HSE06 gives monoclinic CdP2Sb2Si2Zn in C2, #5 a mixing energy relative to CdZnSi2P4 and CdZnSi2Sb4 in the I-4 structure of 67.04 meV per atom and an orientationally averaged effective hole mass (harmonic average) of 0.207 mₑ.